* Si(111):H (one H per top Si atom) after exchange of 7.8 H per nm² for Br, one impact of a neutral 25 eV Ar atom, normal incidence at 0 K, aimed 0.1 Å off the highest Si, the path missing an Br 2.2 Å above the top by 0.10 Å and a top-level Si by 0.10 Å: r²SCAN (remark: not checked against measurements; one trajectory, not a mean) E(relaxed slab) + E(departed species at rest) − E(initial slab) − E(free projectile) 7.11 eV
* monolayer hexagonal BN (h-BN), freestanding, one impact of a neutral 50 eV Ar atom, incident along the normal, aimed at a point 0.1 Å from the highest B atom, on a line that passes 0.10 Å from B at the top and 1.38 Å from N at the top, slab at 0 K: r²SCAN (remark: not checked against measurements; one trajectory, not a mean) E(relaxed slab) + E(departed species at rest) − E(initial slab) − E(free projectile) 16.30 eV
* pristine ($\bar{1}$11) facet of m-HfO$_2$, one impact of a neutral 50 eV Ar atom, incident 55° off normal, on a line 1.49 Å from O 0.6 Å below the top and 0.70 Å from Hf 0.9 Å below the top, slab at 0 K: RPBE on r²SCAN geometries (remark: not checked against measurements; one trajectory, not a mean) E(relaxed slab) + E(departed species at rest) − E(initial slab) − E(free projectile) 2.02 eV
* α-quartz SiO$_2$(0001) with 9.7 geminal silanols/nm² and 2.8 added HCl/nm², one impact of a neutral 25 eV Ar atom, incident along the normal, on a line that passes 1.88 Å from Cl 2.1 Å above the top and 0.48 Å from H 0.6 Å above the top, slab at 0 K: r²SCAN+rVV10 on r²SCAN geometries (remark: not checked against measurements; one trajectory, not a mean; too near zero to tell its sign) E(relaxed slab) + E(departed species at rest) − E(initial slab) − E(free projectile) 0.77 eV
* amorphous Al$_2$O$_3$ with fluorine, reconstructed, one impact of a neutral 15 eV Ar atom, normal incidence at 0 K, aimed 0.1 Å off the highest Al, the path missing an F 1.3 Å above the top by 0.84 Å and a top-level Al by 0.10 Å: PBEsol on r²SCAN geometries (remark: not checked against measurements; one trajectory, not a mean; a learned potential made the glass) E(relaxed slab) + E(departed species at rest) − E(initial slab) − E(free projectile) 1.29 eV
* uncovered W(110) substrate, one impact of a neutral 75 eV Ar atom, normal incidence, impact line 0.87 Å from a top W atom and 0.84 Å from another W atom 2.1 Å below the top, slab at 0 K: r²SCAN+rVV10 on r²SCAN geometries (remark: not checked against measurements; a longer run might end differently; one trajectory, not a mean) E(relaxed slab) + E(departed species at rest) − E(initial slab) − E(free projectile) 3.62 eV
* p(2×1)-O/Mo(110) with O at 0.5 ML in 3-fold hollow sites, one impact of a neutral 50 eV Ar atom, 0° incidence, targeted 0.1 Å from the highest atom, which is O, passing 0.10 Å from O 1.1 Å over the top and 1.65 Å from Mo level with the top, 0 K slab: r²SCAN (remark: not checked against measurements; one trajectory, not a mean) E(relaxed slab) + E(departed species at rest) − E(initial slab) − E(free projectile) 4.06 eV
* bare amorphous InGaZnO4, one impact of a neutral 25 eV Ar atom, incident along the normal, on a line that passes 1.57 Å from Ga 1.9 Å below the top and 1.76 Å from O 2.2 Å below the top, slab at 0 K: PBEsol on r²SCAN geometries (remark: not checked against measurements; one trajectory, not a mean; a learned potential made the glass) residual energy change of the relaxed slab with the Ar and everything it emitted, at rest, versus the pristine slab and the isolated projectile 1.83 eV